Simulation summary

Task: estimate the HSE06 hybrid DFT result for the (100) surface of PtB (platinum monoboride) in I4/mmm (9.5 Å thick).
Answer: calculated E_gap 0.00 eV

Q: What does HSE06 hybrid DFT give for the (10-10) surface of Zr2V3Pt intermetallic in P63/mmc (13.2 Å thick)?
A: The calculated E_gap is 0.00 eV.

Task: estimate the DFT (PBEsol) result for ordered Zn0.5Hg0.5S0.5Se0.5 in Cc.
Answer: calculated E_gap 0.22 eV

Q: What does r2SCAN meta-GGA give for the (11-20) surface of ZnHfN2 in R-3m (6.6 Å film)?
A: The calculated E_gap is 2.09 eV.

Q: What does GW (G₀W₀@r2SCAN) give for ordered InP0.5As0.5 in Pmc21?
A: The calculated E_gap is 0.84 eV.

Task: estimate the HSE06 hybrid DFT result for the (010) surface of RuNi5 intermetallic in Pmmn (3.7 Å thick).
Answer: calculated E_gap 0.00 eV

Q: What does HSE06 hybrid DFT give for La5NO2S4 in C2/m?
A: The calculated E_gap is 2.30 eV.

Task: estimate the HSE06 hybrid DFT result for the (10-10) surface of NbTi2C3 (niobium titanium carbide) in P-3m1 (8.0 Å thick).
Answer: calculated E_gap 0.00 eV

Q: What does HISS give for Ca4AgAu3Pb8 intermetallic in I-42m?
A: The calculated E_gap is 0.00 eV.

Task: estimate the SOGGA result for LiLuSeS in P1.
Answer: calculated E_gap 1.40 eV

Q: What does optPBE-vdW give for the (100) surface of Au4Cu3 intermetallic in I4/mmm (4.4 Å thick)?
A: The calculated E_gap is 0.00 eV.

Q: What does PBEsol+DMFT give for the (001) surface of ZrCo4P2 (zirconium cobalt phosphide) in P42/mnm (3.5 Å thick)?
A: The calculated E_gap is 0.00 eV.